According to DFT-r2SCAN, the Σ9 (110) twist grain boundary in bcc Ta (remark: may include another fault beside the boundary) has a minimum Ta–Ta separation of 2.80 angstrom.